Computed values

Q: What does EV93 give for the (010) surface of Ti-Ta-Mo compound TiTaMo4 [Cmmm, #65] (14.3 Å thick)?
A: The electronic DOS in a window of about ±0.2 eV centered on the Fermi energy is 1.199 states/eV per atom.

Task: estimate the HISS result for the (100) surface of Pt4In [I4/m] (6.3 Å film).
Answer: calculated electronic band gap 0.00 eV

Q: What does DFT (LDA) give for a Bi(Mo) center in A15 Mo3Ge [Pm-3n, #223] (1-in-24 replacement)?
A: The electronic DOS in a window of about ±0.4 eV centered on the Fermi energy is 0.553 states/eV per atom.

Q: What does DFT-HSE06 give for a Sb(P) center (4-fold site) in Sr2MnPt7P3 (strontium manganese platinum phosphide) [F222, #22] (1-in-6 replacement)?
A: The total spin magnetic moment of the cell is 10.9 μ_B and the maximum local spin moment is 4.510 μ_B.

Task: estimate the MEAM (force field) result for the (001) surface of Cr-Co compound CrCo2 [Cmcm, #63] (5.9 Å thick).
Answer: surface energy 1.81 J m-2

Task: estimate the PET-OMat-S (machine-learned potential) result for Ca4MoW2SeO16 [P2, #3].
Answer: Voigt–Reuss–Hill shear modulus 29.93 GPa, Hill-averaged Young's modulus 79.19 GPa, ω_max(Γ) of the simulation cell 868.6 cm⁻¹, enthalpy of mixing ΔH_mix from the P2/c end members Ca2MoWO8 and Ca2WSeO8 -1.158 meV atom⁻¹, ν (Hill average) 0.323 and longitudinal sound speed in the polycrystalline material 4.807 km/s

Task: estimate the SCAN+rVV10 result for the Ag-In-Sn compound Ag12In2Sn [I4/m, #87] (remark: doubtful: it includes the strain energy of another functional's geometry).
Answer: E_f -0.02 eV per atom

Q: What does r2SCAN+SOC give for a neutral Ir vacancy (site 3 of 3) in Ca2Ir4ZnGe3 [P-4m2] (30-atom cell)?
A: The electronic DOS in a window of about ±0.4 eV centered on the Fermi energy is 0.380 states/eV per atom.

Q: What does DFT-HSE06 give for the (010) surface of Ca-Pd-Au compound Ca6PdAu5 [Cmmm, #65] (15.1 Å thick) (remark: doubtful: it includes the strain energy of another functional's geometry)?
A: The surface energy is 0.62 J m-2.

Task: estimate the optB88-vdW result for the (101) surface of Zr-Ru-Rh compound Zr4RuRh [P4/mmm, #123] (9.4 Å thick).
Answer: E_vac − EF 3.31 eV

Task: estimate the DFT-r2SCAN result for an Au(i) (q = 0) center in Au2AgTe4 (gold silver telluride) [C2/c, #15] (cell size N_atoms = 28).
Answer: largest displacement magnitude among host-lattice atoms 1.609 angstrom

Q: What does DFT-HSE06 give for a P(Ga) (q = 0) center (site 5 of 6) in Ga6AlP6As [R3m, #160] (supercell size: 42 atoms, reference: pure elements) (remark: doubtful: it includes the strain energy of another functional's geometry)?
A: The defect formation enthalpy ΔHf is 3.36 eV.